DFT results

AlGa2Ge [P4/mmm]
functional: DFT-r2SCAN
V/N: 18 A^3/atom

Mg4ZnCd3Ga4 [P-43m]
functional: MS-PBEl
N(E) within ~0.4 eV of EF: 0.345 states/eV per atom

TiCuGaAl [Pmmm]
functional: SCAN
remark: doubtful: it includes the strain energy of another functional's geometry
E_f: -0.5 eV/atom

K3AlP2 [Ibam], +0.8% (001) biaxial strain
functional: DFT-PBEsol
lowest zone-center optical phonon frequency (negative if imaginary): 63.82 1/cm

BaRh2P2 [I4/mmm]
functional: HISS
lowest zone-center optical phonon frequency (negative if imaginary): 83.98 1/cm

CuAlSTe [Cc], +3% biaxial strain in the (001) plane
functional: DFT-r2SCAN
lowest zone-center optical phonon frequency (negative if imaginary): 69.76 1/cm
mean high-frequency relative permittivity: 7.466
static refractive index n(0) averaged over directions: 2.732

Al2ScPd3 [P4/mmm]
functional: PET-OMAD-S (machine-learned potential)
C44: 62.34 GPa
Poisson's ratio νH in the Hill approximation: 0.346

Cu2ZnIn2S5 [Cm]
functional: SevenNet-0 (machine-learned potential)
V/N: 21 A^3/atom

Ta3Cu [Pm-3n]
functional: DFT-PBEsol
V/N: 16 A^3/atom

ordered GaP0.8Sb0.2 [R3m], at a pressure of 4.5 GPa
functional: evGW0@r2SCAN
remark: doubtful
computed direct band gap: 1.051 eV

MnSnS4 [P2/m], +4.5% shear strain between [010] and [001]
functional: vdW-DF-C09
magnetic moment: 0.5 μB per atom

GaAsS4 [I-4], at a pressure of 4.5 GPa
functional: HSE06+BSE
lowest direct exciton binding energy: 0.327 eV
589 nm refractive index with excitonic contributions included: 2.848

rhombohedral lanthanum orthoferrite, (0001) in-plane biaxial strain of +2.4%, no out-of-plane cell relaxation
functional: DFT-HSE06
magnetic moment: 1.0 μB per atom
expt.: unstrained LaFeO3 (orthorhombic perovskite, Pnma): saturation moment per atom 0.0088 μB (single crystal, in a saturating field, weak ferromagnetic moment of canted antiferromagnet)

AgGeSiP3 [Cm]
functional: DFT-HSE06
remark: doubtful
computed band-gap energy: 0.3 eV

MgInCu3Ag [R3m]
functional: r2SCAN+SOC
V/N: 15 A^3/atom

BaPdGeSi2 [I4mm]
functional: DFT-r2SCAN
V/N: 21 A^3/atom

BaCaMg [Imma]
functional: PET-MAD-S 1.6 (machine-learned potential)
remark: without LO-TO splitting
highest-frequency Γ mode without LO–TO splitting: 197 1/cm

nickel monosilicide [P4/nmm]
functional: DFT-PBEsol
lowest zone-center optical phonon frequency (negative if imaginary): 190.7 1/cm

ZnCrF6 [R-3]
functional: DFT-r2SCAN
highest spin magnetic moment among all atomic sites: 1.733 μ_B

YGaAl2N4 [Pmm2], on the lattice of ScGaAl2N4
functional: DFT-PBEsol
total (electronic + ionic) dielectric constant: 10

SrAgZnGa [R3m]
functional: DFT-r2SCAN
unit-cell parameter a: 4.453 Å
c: 16.58 Å
crystal density: 5.783 g cm⁻³
mean nearest-neighbour (NN) spacing: 2.791 Å

CsHF [C2/m], at 1.5 GPa
functional: SOGGA
remark: without LO-TO splitting
highest-frequency Γ mode without LO–TO splitting: 3871 1/cm

Nb4Co4Ga2BiSb [I-4]
functional: DFT-PBEsol
bulk modulus K: 174 GPa

Hf2NbC2 [R-3m]
functional: HSEsol
V/N: 14 A^3/atom